First-principles data

cubic yttria, oxygen-site nitrogen neighboring yttrium-site calcium (N_O–Ca_Y), charge +1, spin 1/2, on the Y site with 6 O at a mean 2.28 Å, about C1 symmetry, nucleus: O with 4 Y at 2.22 to 2.35 Å, 3.01 Å from the atom with the most spin by HSE06 → principal ¹⁷O hyperfine value (smallest in size) -0.49 MHz, principal ¹⁷O hyperfine value (middle in size) -0.59 MHz, principal ¹⁷O hyperfine value (largest in size) -4.58 MHz, core-polarization part of the isotropic ¹⁷O hyperfine coupling 0.85 MHz
theta-Al2O3 (space group C2/m), vacancy of Al next to interstitial H, charge 0, spin 1, on the Al site with 4 O at a mean 1.77 Å, about C1 symmetry, nucleus: O with 4 Al at 1.80 to 2.03 Å, 2.64 Å from the atom with the most spin by HSE06 → principal ¹⁷O hyperfine value (smallest in size) -0.55 MHz, principal ¹⁷O hyperfine value (middle in size) -0.60 MHz, principal ¹⁷O hyperfine value (largest in size) -8.89 MHz, core-polarization part of the isotropic ¹⁷O hyperfine coupling 2.11 MHz